r2SCAN+SOC run on BiCuZrS4 (space group Imma) (remark: The undoped crystal's own electrons and holes change the coefficient by 10 μV/K or more up to 10¹⁹ per cm³ at 600 K and up to 10²⁰ at 900 K, and the second set's often at heavier doping and lower temperature too. Those values, of which some even have their sign reversed, hang on the gap, and on giving electrons and holes the same relaxation time. r2SCAN usually makes a gap too narrow. HSE06 gives these bands a gap of 0.87 eV) finished: undoped Seebeck coefficient with scattering by density of states (300 K) = -418 μV/K, undoped Seebeck coefficient with scattering by density of states (600 K) = -260 μV/K, undoped Seebeck coefficient with scattering by density of states (900 K) = -198 μV/K